Simulation summary

[r²SCAN+rVV10] Ir2BeB2 [I4/mmm]: volumetric mass density = 13.94 g cm⁻³, formation energy with respect to competing phases = -66 meV per atom, cohesive energy per atom = 6.79 eV atom⁻¹, DOS(E_F) = 0.15 per eV per atom
[r²SCAN] potassium copper selenide K2Cu3Se3 [P-62m, hexagonal]: volumetric mass density = 3.89 g cm⁻³, formation energy with respect to competing phases = 73 meV per atom, cohesive energy per atom = 3.28 eV atom⁻¹, DOS(E_F) = 0.22 per eV per atom
[r²SCAN+rVV10] potassium lithium beryllium fluoride KLiBe2F6 [P1, triclinic]: volumetric mass density = 2.43 g cm⁻³, formation energy with respect to competing phases = 19 meV per atom, cohesive energy per atom = 4.96 eV atom⁻¹
[r²SCAN] Ru-Be compound RuBe [Cmcm, orthorhombic]: volumetric mass density = 8.68 g cm⁻³, formation energy with respect to competing phases = 108 meV per atom, cohesive energy per atom = 5.29 eV atom⁻¹, DOS(E_F) = 0.54 per eV per atom